## C12H32CuLi2O18 (P1)
r²SCAN+rVV10 results
nearest-neighbour H–O distance: 0.97 Å
nearest-neighbour H–C distance: 1.09 Å
nearest-neighbour C–O distance: 1.39 Å
nearest-neighbour Li–O distance: 1.88 Å
nearest-neighbour Cu–O distance: 1.94 Å

## Hf3PN (Cmcm)
DFT-r2SCAN results
nearest-neighbour Hf–N distance: 2.19 Å
nearest-neighbour Hf–P distance: 2.59 Å

## Ba2Sr3In5Sn (No. 187)
DFT-r2SCAN results
closest In–In contact distance: 2.96 Å
nearest-neighbour Sr–In distance: 3.33 Å
nearest-neighbour Sr–Sn distance: 3.59 Å
nearest-neighbour Ba–In distance: 3.76 Å

## Ba2Ag6In (No. 164)
DFT-r2SCAN results
closest Ag–Ag contact distance: 2.84 Å
nearest-neighbour Ag–In distance: 2.95 Å
nearest-neighbour Ba–Ag distance: 3.42 Å

## Cs2MnP2O7 (No. 62)
r²SCAN+U results
nearest-neighbour P–O distance: 1.50 Å
nearest-neighbour Mn–O distance: 2.06 Å
nearest-neighbour Cs–O distance: 2.89 Å

## Ag3Sb4F24 (I-43d)
DFT-r2SCAN results
nearest-neighbour Sb–F distance: 1.88 Å
nearest-neighbour Ag–F distance: 2.30 Å

## K4CrO4(NO3)2 (No. 14)
DFT-r2SCAN results
nearest-neighbour N–O distance: 1.25 Å
nearest-neighbour Cr–O distance: 1.64 Å
nearest-neighbour K–O distance: 2.65 Å

## BiIrS (No. 14)
DFT-r2SCAN results
nearest-neighbour Ir–S distance: 2.41 Å
nearest-neighbour Bi–S distance: 2.66 Å

## MnV4O12 (No. 1)
r²SCAN+U results
nearest-neighbour V–O distance: 1.60 Å
nearest-neighbour Mn–O distance: 1.82 Å

## Ca17Mg11Al (No. 8)
DFT-r2SCAN results
nearest-neighbour Mg–Al distance: 3.05 Å
closest Mg–Mg contact distance: 3.10 Å
nearest-neighbour Ca–Mg distance: 3.31 Å
nearest-neighbour Ca–Al distance: 3.34 Å
closest Ca–Ca contact distance: 3.51 Å

## AsSF (P21/m)
r²SCAN+rVV10 results
nearest-neighbour As–F distance: 1.80 Å
nearest-neighbour As–S distance: 2.25 Å

## NiPtGe2 (No. 11)
DFT-r2SCAN results
nearest-neighbour Ni–Ge distance: 2.33 Å
nearest-neighbour Pt–Ge distance: 2.49 Å

## Ti2VO5(OH) (No. 14)
r²SCAN+U results
nearest-neighbour O–H distance: 0.98 Å
nearest-neighbour Ti–O distance: 1.84 Å
nearest-neighbour V–O distance: 1.94 Å

## Sn4Sb3Te (No. 65)
r²SCAN+rVV10 results
nearest-neighbour Sn–Sb distance: 3.02 Å
nearest-neighbour Sn–Te distance: 3.12 Å

## Np2PuScP4 (No. 10)
DFT-r2SCAN results
nearest-neighbour Sc–P distance: 2.76 Å
nearest-neighbour Pu–P distance: 2.82 Å
nearest-neighbour Np–P distance: 2.83 Å

## Cs2Ru(NO)(C2O4)Cl3 (P-1)
DFT-r2SCAN results
nearest-neighbour O–N distance: 1.15 Å
nearest-neighbour C–O distance: 1.22 Å
nearest-neighbour Ru–N distance: 1.72 Å
nearest-neighbour Ru–Cl distance: 2.38 Å
nearest-neighbour Cs–O distance: 3.06 Å